Calculated properties

ordered InP0.25Sb0.75 [No. 121], cell parameters taken from In4AsSb3 by r2SCAN meta-GGA -> Hill-averaged shear modulus G_H 24.35 GPa, E_VRH 61.36 GPa, c11 65.07 GPa, c12 31.74 GPa, c13 31.39 GPa, c33 64.09 GPa
Cr2NbWN4 [No. 156] by PET-OMat-S (machine-learned potential) -> Hill-averaged shear modulus G_H 34.95 GPa, E_VRH 99.70 GPa, c11 294.9 GPa, c12 201.0 GPa, c13 183.3 GPa, c33 310.4 GPa
LiMgCoPb [No. 216], cell parameters taken from LiMgPtPb by MACE-MPA-0 (machine-learned potential) -> Hill-averaged shear modulus G_H 21.55 GPa, E_VRH 53.50 GPa, c11 55.40 GPa, c12 24.04 GPa, c44 26.66 GPa, polycrystalline Poisson's ratio ν (Hill average) 0.241
SnGe5S6 [P2/m] by PET-OMat-S (machine-learned potential) -> Hill-averaged shear modulus G_H 33.82 GPa, E_VRH 85.64 GPa, polycrystalline Poisson's ratio ν (Hill average) 0.266, longitudinal sound speed in the polycrystalline material 4.881 km/s, S-wave velocity of the polycrystalline material 2.756 km/s, elastic Debye temperature θ_D 331.1 K
Ti5Ir3 [No. 229] by PET-OMat-S (machine-learned potential) -> Hill-averaged shear modulus G_H 71.97 GPa, E_VRH 191.6 GPa, c11 265.7 GPa, c12 150.1 GPa, c44 83.32 GPa, polycrystalline Poisson's ratio ν (Hill average) 0.331
ordered PtSi0.5Sn0.5 [No. 43], cell parameters taken from Pt2GeSn by MACE-MPA-0 (machine-learned potential) -> Hill-averaged shear modulus G_H 29.92 GPa, E_VRH 81.32 GPa, polycrystalline Poisson's ratio ν (Hill average) 0.359, longitudinal sound speed in the polycrystalline material 3.403 km/s, S-wave velocity of the polycrystalline material 1.596 km/s, elastic Debye temperature θ_D 200.5 K
TiPt3Al5 [No. 44] by PET-OMAD-S (machine-learned potential) -> Hill-averaged shear modulus G_H 31.49 GPa, E_VRH 87.59 GPa, polycrystalline Poisson's ratio ν (Hill average) 0.391, longitudinal sound speed in the polycrystalline material 4.634 km/s, S-wave velocity of the polycrystalline material 1.961 km/s, elastic Debye temperature θ_D 255.2 K
Fe7GaN2 [No. 123] by PET-OMat-S (machine-learned potential) -> Hill-averaged shear modulus G_H 51.13 GPa, E_VRH 136.6 GPa, c11 233.8 GPa, c12 81.89 GPa, c13 90.61 GPa, c33 256.4 GPa
HfGaS2 [No. 166] by MACE-MPA-0 (machine-learned potential) -> Hill-averaged shear modulus G_H 14.74 GPa, E_VRH 35.87 GPa, c11 85.98 GPa, c12 28.27 GPa, c13 -0.30 GPa, c33 20.02 GPa
Ti4CuRh [No. 123] by SevenNet-0 (machine-learned potential) -> Hill-averaged shear modulus G_H 27.55 GPa, E_VRH 77.56 GPa, c11 170.7 GPa, c12 135.6 GPa, c13 122.4 GPa, c33 159.8 GPa
NaAlAsH [No. 186] by r2SCAN meta-GGA -> Hill-averaged shear modulus G_H 27.74 GPa, E_VRH 67.43 GPa, c11 106.6 GPa, c12 30.70 GPa, c13 17.48 GPa
Zn2MnO3 [No. 164] by rigid-ion Morse (force field) -> Hill-averaged shear modulus G_H 96.78 GPa, E_VRH 243.0 GPa, c11 294.9 GPa, c12 105.4 GPa, c13 95.70 GPa, c33 307.9 GPa
Ag2In4BiSbS4 [No. 21] by PET-MAD-S 1.6+D3(BJ) (machine-learned potential) -> Hill-averaged shear modulus G_H 11.58 GPa, E_VRH 32.27 GPa, polycrystalline Poisson's ratio ν (Hill average) 0.394, longitudinal sound speed in the polycrystalline material 3.417 km/s, S-wave velocity of the polycrystalline material 1.431 km/s, elastic Debye temperature θ_D 159.2 K
MgCdHgS3 [No. 21] by PET-OMat-S (machine-learned potential) -> Hill-averaged shear modulus G_H 17.99 GPa, E_VRH 48.44 GPa, highest zone-center phonon frequency of the computed cell 333.2 cm⁻¹, total-energy difference E − E(ordered Imm2) 0.391 meV/atom, polycrystalline Poisson's ratio ν (Hill average) 0.346, longitudinal sound speed in the polycrystalline material 4.020 km/s
B2 ScAg [Pm-3m] by PET-OMAD-S (machine-learned potential) -> Hill-averaged shear modulus G_H 32.17 GPa, E_VRH 85.75 GPa, c11 107.4 GPa, c12 74.56 GPa, c44 50.31 GPa, polycrystalline Poisson's ratio ν (Hill average) 0.333
ZnTiH6 [Fm-3m] by vdW-DF (remark: doubtful: the cell is unstable against strain in DFT) -> Hill-averaged shear modulus G_H 19.26 GPa, E_VRH 50.13 GPa, c11 84.98 GPa, c12 20.63 GPa, c44 13.48 GPa, polycrystalline Poisson's ratio ν (Hill average) 0.301